- SrCuSeF (P4/nmm, No. 129): r²SCAN+D3(BJ) orientationally averaged effective hole mass (harmonic average) 0.765 m₀
- orthorhombic CHN (Imm2): r²SCAN+D3(BJ) (remark: doubtful) orientationally averaged effective hole mass (harmonic average) 2.817 m₀